HfMoZr4N6 in Pm / r2SCAN / shear modulus (VRH average) 146.0 GPa / polycrystalline Young's modulus (Hill) 371.2 GPa / Voigt-Reuss-Hill Poisson ratio ν_VRH 0.272 / longitudinal wave speed c_L in a polycrystal 7.361 km s⁻¹ / polycrystalline shear wave velocity 4.123 km s⁻¹ / Debye temperature from elastic constants 602.6 K